Formula & Symmetry & Case & Theory & Remark & Result \\
\hline
Pd7SnP2Te2 & #139 & As substitutional on Te, 1/4 substitution & r2SCAN+SOC & doubtful: the average over energy may be far from the value at the Fermi level itself, and can even change the other way & average DOS within approximately ±0.4 eV of the Fermi level 0.370 states/eV per atom \\
Fe3Ni13 & #187 & Au substitutional on Ni (next to 12 Ni), 1/39 substitution & optB88-vdW & - & average DOS within approximately ±0.4 eV of the Fermi level 1.048 states/eV per atom; spin polarisation in the vicinity of the Fermi level -54.39 %; net spin magnetisation per cell 46.51 μB; maximum atom-resolved spin moment 2.773 μB \\
Heusler HfCo2Sn & - & Fe substitutional on Co, 1/16 substitution & DFT (r2SCAN) & - & average DOS within approximately ±0.4 eV of the Fermi level 0.303 states/eV per atom; spin polarisation in the vicinity of the Fermi level 40.39 %; net spin magnetisation per cell 15.01 μB; maximum atom-resolved spin moment 1.276 μB \\
Mo2ZnO4 & #2 & - & DFT (r2SCAN) & - & average DOS within approximately ±0.4 eV of the Fermi level 0.300 states/eV per atom \\
MgNbGa2 & #123 & Al substitutional on Mg, 1/8 substitution & DFT-PBEsol & - & average DOS within approximately ±0.4 eV of the Fermi level 0.562 states/eV per atom \\
CaZrCu2 & #123 & Ti substitutional on Zr, 1/8 substitution & DFT (r2SCAN) & - & average DOS within approximately ±0.4 eV of the Fermi level 0.701 states/eV per atom; spin polarisation in the vicinity of the Fermi level 8.85 %; net spin magnetisation per cell 3.296 μB; maximum atom-resolved spin moment 0.596 μB \\
TiNb3Mo4 & #47 & Hf substitutional on Nb (site 1 of 2), doped with 16.7% hafnium & DFT (r2SCAN) & doubtful & average DOS within approximately ±0.4 eV of the Fermi level 0.998 states/eV per atom \\
Ca3ScAu4 & P4/mmm & Ag substituting for Au (14-fold site), 1 in 16 & SG4 & - & average DOS within approximately ±0.4 eV of the Fermi level 0.606 states/eV per atom \\
YAlSi & #109 & neutral Ar interstitial defect, simulation box of 30 atoms & vdW-DF3-opt2 & - & average DOS within approximately ±0.4 eV of the Fermi level 0.336 states/eV per atom \\
VRu2Ga & Fm-3m & Fe substituting for Ru, 1 in 16 & AM05 & - & average DOS within approximately ±0.4 eV of the Fermi level 0.339 states/eV per atom \\
Au2Ag5Al & #55 & neutral Au vacancy defect, simulation box of 32 atoms & r2SCAN+D3(BJ) & - & average DOS within approximately ±0.4 eV of the Fermi level 0.269 states/eV per atom \\
BaSrPd2P2 & #164 & As substitutional on P, 1/8 substitution & DFT (LDA) & - & average DOS within approximately ±0.4 eV of the Fermi level 0.589 states/eV per atom \\
MgLaNi2P2 & #164 & Al substitutional on Mg, 1/4 substitution & DFT-PBEsol & - & average DOS within approximately ±0.4 eV of the Fermi level 0.410 states/eV per atom \\
Ca2Ni4ZnP3 & #115 & neutral C interstitial defect, simulation box of 30 atoms & DFT-PBEsol & - & average DOS within approximately ±0.4 eV of the Fermi level 0.457 states/eV per atom \\
La2Pt2Ge3 & P21/m & - & HSE12s & - & average DOS within approximately ±0.4 eV of the Fermi level 0.300 states/eV per atom \\
Ca3Mg4La & P4/mmm & neutral La-on-Ca antisite (site 1 of 2), 32-atom cell & DFT (r2SCAN) & - & average DOS within approximately ±0.4 eV of the Fermi level 0.882 states/eV per atom \\